DFT results

Calculations on N substituting for C (site 1 of 2) in Hf4AlC3 (P63/mmc) (16.7% N) with rev-vdW-DF2 yield a density of states within about 0.4 eV of the Fermi energy of 0.284 states/eV per atom.